Calculated properties

formula	symmetry	system	functional	remark	result	measured
tetragonal GaAl$_{4}$P$_{5}$	I$\bar{4}$	(100) slab, 8.6 Å thick layer	MS2	-	theoretical band gap 0.92 eV	-
Hf3Zr3CN5	P2/m	neutral N vacancy (site 3 of 3), 24-atom cell	DFT (PBEsol)	-	mean outward shift of the defect site's first shell of neighbours 0.043 Å; largest shift of a host atom 0.052 Å	-
trigonal CoPtNi	P3m1	-	PET-OMat-S (machine-learned potential)	without LO-TO splitting	highest zone-center phonon 274 cm⁻¹	-
wurtzite BP	-	(11$\bar{2}$0) slab, 6.3 Å thick layer	DFT-LDA	-	ionization energy 5.81 eV	-
wurtzite CdTe	P6$_{3}$mc	(11$\bar{2}$0) slab, 9.2 Å thick layer	HSE06 hybrid DFT	-	ionization energy 5.89 eV	CdTe (phase not stated): ionisation energy = 5.78 eV (p-type, quoted as hole affinity)
monoclinic RhCuAl$_{2}$	C2/m	(010) slab, 7.1 Å thick layer	DFT (PBEsol)	-	surface energy 1.84 J/m²	-
trigonal ZrSnSe$_{4}$	P$\bar{3}$m1	substitutional In on the Zr site (In$_{Zr}$), 11.1% In-doped	PBE+D3(BJ)	-	lattice constant a 3.794 Å; lattice constant c 12.04 Å; mean distance from the doped site to its 6 nearest neighbours 2.780 Å; change in volume per atom -0.059 %	-
tetragonal PdNiGe	P4/nmm	(001) slab, 12.6 Å thick layer	DFT (PBE)	-	mean distance to the nearest neighbour 2.451 Å; distance between the film's outermost nuclei 10.45 Å; shortest distance between two atoms 2.385 Å	-
monoclinic Ti$_{2}$MoWGe$_{4}$Si$_{4}$	C2	-	DFT (PBEsol)	-	density of states within about 0.4 eV of the Fermi level 0.407 states/eV per atom; energy of mixing from TiMoGe2Si2 and TiWGe2Si2 in the C2 structure -0.329 meV/atom	-
orthorhombic CuAl$_{5}$	Cmmm	-	PET-MAD-S 1.6 (machine-learned potential)	without LO-TO splitting	highest zone-center phonon 354 cm⁻¹	-
WMoS2Se2	Pm	-	r2SCAN+D3(BJ)	-	hole mass (harmonic mean over directions) 0.777 m_e	-
rhombohedral PbSnSeTe	R3m	-	HSE06@PBE	-	theoretical band gap 0.15 eV	-